compound; symmetry; case; theory; remark; surface energy γ [J/m^2]; experimental value
trigonal GaAl2SbAs2; P3m1; (11-20) facet, 8.4 Å thick film; PET-MAD-S 1.6 (machine-learned potential); -; 0.66; -
monoclinic Co2AlBi; P2_1; (0 0 1) facet, 15.0 Å thick film; PBE; -; 0.81; -
cubic IrCoAl2; Fm-3m; (1 1 0) facet, 8.3 Å thick film; PET-OMat-S (machine-learned potential); -; 1.94; -
trigonal AuCuSn2; P-3m1; (10-10) facet, 14.7 Å thick film; RPBE; -; 0.62; -
orthorhombic InGa2Al2P5; Imm2; (1 0 0) facet, 3.9 Å thick film; PET-OMAD-S (machine-learned potential); -; 0.74; -
rhombohedral PtCoOSe; R3m; (11-20) facet, 4.7 Å thick film; PBE; -; 0.63; -
CuAu-type LiBi; -; (1 1 0) facet, 11.8 Å thick film; r²SCAN+D3(BJ); doubtful: it includes the strain energy of another functional's geometry; 0.50; -
Sc2AlN3; I4/mmm; (110) surface, 4.4 Å film; MACE-MPA-0 (machine-learned potential); -; 0.92; -
rhombohedral ordered CsCl0.5Br0.5; R-3m; (10-10) facet, 4.4 Å thick film; r²SCAN+SOC; doubtful: it includes the strain energy of another functional's geometry; 0.20; -
A-type Y2O3; P-3m1; (11-20) facet, 5.5 Å thick film; WC; doubtful: it includes the strain energy of another functional's geometry; 1.62; Y2O3 (cubic, Ia-3): mean surface energy = 1.66 J/m² (surface enthalpy)
trigonal ordered Ga0.5Al0.5N; P3m1; (11-20) facet, 7.9 Å thick film; PBE; -; 1.93; -
CaF2-type CoSi2; -; (1 1 1) facet, 9.2 Å thick film; PBEsol; doubtful: it includes the strain energy of another functional's geometry; 1.77; -
rhombohedral ordered Mg0.5Zn0.5O; R3m; (11-20) facet, 8.0 Å thick film; LDA; -; 1.42; -
Mg2ZnO3; I4/mmm; (001) surface, 12.7 Å film; MACE-MPA-0 (machine-learned potential); -; 0.71; -
monoclinic ordered In0.25Ga0.75As; Cm; (0 1 0) facet, 8.3 Å thick film; PBE; -; 0.42; -
tetragonal KLaTi2O6; I-42m; (1 0 0) facet, 11.1 Å thick film; PBEsol; doubtful: it includes the strain energy of another functional's geometry; 0.91; -